Ba2Pd6AlAs (R-3m)
functional: r²SCAN
L* (CIELAB colour): 76
redness (a*): 0.00
b* (CIELAB color): 0.00
chroma in the CIE L*a*b* colour space: 1

BaSrMgGa (F-43m)
functional: r²SCAN
L* (CIELAB colour): 85
redness (a*): -6
b* (CIELAB color): 2
chroma in the CIE L*a*b* colour space: 6

Sc2NiPt (Fm-3m)
functional: r²SCAN
L* (CIELAB colour): 67
redness (a*): 6
b* (CIELAB color): 12
chroma in the CIE L*a*b* colour space: 14

CoPd (P4/mmm)
functional: r²SCAN
L* (CIELAB colour): 85
redness (a*): 0.00
b* (CIELAB color): 4
chroma in the CIE L*a*b* colour space: 4

MoMnIrGe (F-43m)
functional: r²SCAN
L* (CIELAB colour): 79
redness (a*): -4
b* (CIELAB color): 2
chroma in the CIE L*a*b* colour space: 4

Ca3ZnGa2 (P4/mmm)
functional: r²SCAN
L* (CIELAB colour): 80
redness (a*): 6
b* (CIELAB color): 1
chroma in the CIE L*a*b* colour space: 6

K6InO4 (P63mc)
functional: r²SCAN
L* (CIELAB colour): 22
redness (a*): -8
b* (CIELAB color): -4
chroma in the CIE L*a*b* colour space: 8

AgAuZn2 (Cm)
functional: r²SCAN
L* (CIELAB colour): 87
redness (a*): 1
b* (CIELAB color): 5
chroma in the CIE L*a*b* colour space: 5

CaMgCu2 (Pnma)
functional: r²SCAN
L* (CIELAB colour): 90
redness (a*): 0.00
b* (CIELAB color): 9
chroma in the CIE L*a*b* colour space: 9

Ca2NiCu3Ga4 (P-4m2)
functional: r²SCAN
L* (CIELAB colour): 86
redness (a*): 1
b* (CIELAB color): 3
chroma in the CIE L*a*b* colour space: 3

FeNiIrZn (I-4m2)
functional: r²SCAN
L* (CIELAB colour): 81
redness (a*): -1
b* (CIELAB color): -2
chroma in the CIE L*a*b* colour space: 2

PaTcIn (C2/m)
functional: r²SCAN
L* (CIELAB colour): 77
redness (a*): 1
b* (CIELAB color): 2
chroma in the CIE L*a*b* colour space: 2

V2Mn2Ga (I4mm)
functional: r²SCAN
L* (CIELAB colour): 77
redness (a*): -1
b* (CIELAB color): 1
chroma in the CIE L*a*b* colour space: 1

LaCu2AlSi (P4/nmm)
functional: r²SCAN
L* (CIELAB colour): 74
redness (a*): -1
b* (CIELAB color): 1
chroma in the CIE L*a*b* colour space: 2

HfCoRhPt (Pmmm)
functional: r²SCAN
L* (CIELAB colour): 78
redness (a*): 0.00
b* (CIELAB color): -3
chroma in the CIE L*a*b* colour space: 3

Mg4RuGa5 (I4mm)
functional: r²SCAN
L* (CIELAB colour): 85
redness (a*): 0.00
b* (CIELAB color): 0.00
chroma in the CIE L*a*b* colour space: 1

Mg2RuGa3 (Cmcm)
functional: r²SCAN
L* (CIELAB colour): 75
redness (a*): 1
b* (CIELAB color): -1
chroma in the CIE L*a*b* colour space: 1

BaSrPt (C2/m)
functional: r2SCAN+rVV10
L* (CIELAB colour): 68
redness (a*): 9
b* (CIELAB color): 20
chroma in the CIE L*a*b* colour space: 22

ScRu2Bi (Fm-3m)
functional: r²SCAN
L* (CIELAB colour): 78
redness (a*): 5
b* (CIELAB color): 1
chroma in the CIE L*a*b* colour space: 5

YbPd2Si2 (I4/mmm)
functional: r²SCAN
L* (CIELAB colour): 81
redness (a*): 3
b* (CIELAB color): 14
chroma in the CIE L*a*b* colour space: 15

La2Ir4Sn3Sb (P-4m2)
functional: r²SCAN
L* (CIELAB colour): 74
redness (a*): 0.00
b* (CIELAB color): 4
chroma in the CIE L*a*b* colour space: 4

Sr2RuPdN (P4/mmm)
functional: r²SCAN
L* (CIELAB colour): 75
redness (a*): 2
b* (CIELAB color): 1
chroma in the CIE L*a*b* colour space: 2

CaMg2Au8 (C2/m)
functional: r²SCAN
L* (CIELAB colour): 88
redness (a*): 0.00
b* (CIELAB color): 6
chroma in the CIE L*a*b* colour space: 6

Ba2PdGa7 (P-4m2)
functional: r²SCAN
L* (CIELAB colour): 82
redness (a*): 0.00
b* (CIELAB color): 2
chroma in the CIE L*a*b* colour space: 2

YbC6 (P63/mmc)
functional: r²SCAN
L* (CIELAB colour): 84
redness (a*): 3
b* (CIELAB color): 9
chroma in the CIE L*a*b* colour space: 9

Sc3Pd12Al (P4/mmm)
functional: r²SCAN
L* (CIELAB colour): 81
redness (a*): -2
b* (CIELAB color): -8
chroma in the CIE L*a*b* colour space: 8

La2ZnGa7 (P-4m2)
functional: r²SCAN
L* (CIELAB colour): 82
redness (a*): 1
b* (CIELAB color): 0.00
chroma in the CIE L*a*b* colour space: 1

Ca6In2NF (Fm-3m)
functional: r²SCAN
L* (CIELAB colour): 61
redness (a*): 4
b* (CIELAB color): -14
chroma in the CIE L*a*b* colour space: 15

Sc4Zr (I4/m)
functional: r²SCAN
L* (CIELAB colour): 78
redness (a*): -1
b* (CIELAB color): 5
chroma in the CIE L*a*b* colour space: 5

Zr2SnSb2 (P4/mbm)
functional: r²SCAN
L* (CIELAB colour): 75
redness (a*): 3
b* (CIELAB color): -2
chroma in the CIE L*a*b* colour space: 4

Sr3Pd6Ga2 (Im-3m)
functional: r²SCAN
L* (CIELAB colour): 75
redness (a*): 6
b* (CIELAB color): 7
chroma in the CIE L*a*b* colour space: 9

Mg2PdAu2 (C2/m)
functional: r²SCAN
L* (CIELAB colour): 87
redness (a*): -1
b* (CIELAB color): 13
chroma in the CIE L*a*b* colour space: 13